Simulation summary

r2SCAN on HSE06 geometries predicts that the fluorine-yttrium pair (F_{O}–Y_{Hf}) in hafnon (HfSiO₄) (q = -1, S = 1/2, approximate Cs symmetry) (remark: this charge is never the stable one) has a net spin on all the F atoms of 0.00 electrons, a net spin on all the Hf atoms of 0.07 electrons, a net spin on all the O atoms of 0.41 electrons, a net spin on all the Si atoms of 0.53 electrons and a net spin on all the Y atoms of 0.00 electrons.

PBEsol on HSE06 geometries predicts that the fluorine-germanium pair (F_{O}–Ge_{La}) in A-La₂O₃ (net charge +1, electron spin 1/2, host O site with 6 bonds to La averaging 2.73 Å, symmetry close to Cs) (remark: this charge is never the stable one) has a net spin on all the F atoms of 0.01 electrons, a net spin on all the Ge atoms of 0.38 electrons, a net spin on all the La atoms of 0.09 electrons and a net spin on all the O atoms of 0.51 electrons.

PBEsol on HSE06 geometries predicts that the fluorine-lithium pair (F_{O}–Li_{Ga}) in monoclinic Ga₂O₃ (spin-1/2 center with net charge 0 and roughly C1 symmetry, on the gallium site surrounded by 4 O at 1.84 Å on average and the oxygen site surrounded by 3 Ga at 1.91 Å on average) has a net spin on all the F atoms of 0.00 electrons, a net spin on all the Ga atoms of -0.02 electrons, a net spin on all the Li atoms of 0.00 electrons and a net spin on all the O atoms of 1.02 electrons.

r2SCAN on HSE06 geometries gives the fluorine-germanium pair (F_{O}–Ge_{Zr}) in monoclinic ZrO₂ (defect charge 0, S = 1/2, O position (3 × Zr, d_avg = 2.09 Å), ~C1 point symmetry) (remark: this charge is never the stable one) a net spin on all the F atoms of 0.04 electrons, a net spin on all the Ge atoms of 0.47 electrons, a net spin on all the O atoms of 0.44 electrons and a net spin on all the Zr atoms of 0.05 electrons.

r2SCAN on HSE06 geometries gives the fluorine-scandium pair (F_{O}–Sc_{Mg}) in rock-salt MgO (net charge 0, S = 1 spin state, roughly Cs-symmetric) (remark: the ground state is unsure) a net spin on all the F atoms of 0.16 electrons, a net spin on all the Mg atoms of 0.51 electrons, a net spin on all the O atoms of 0.39 electrons and a net spin on all the Sc atoms of 0.94 electrons.